Computed values

Task: estimate the PBEsol result for the (110) surface of B2 MgAu in Pm-3m (16.1 Å film).
Answer: E_vac − EF 4.15 eV

Task: estimate the Stillinger-Weber (force field) result for a sheet of WMoTeSe3.
Answer: E_mix (reference: WMoSe4 and WMoTe4 sheets of the same type) -5.656 meV/atom